With BEEF-vdW, we obtain for Pt2SeS2Te (P1) (remark: doubtful: it includes the strain energy of another functional's geometry) an excess enthalpy over a mechanical mixture of Cm Pt2Se3Te and Cm Pt2S3Te of 12.00 meV atom⁻¹.
With optB88-vdW, we obtain for Pt4SSe5Te2 (P1) (remark: doubtful: it includes the strain energy of another functional's geometry) an excess enthalpy over a mechanical mixture of Cm Pt2Se3Te and Cm Pt2S3Te of 4.825 meV atom⁻¹.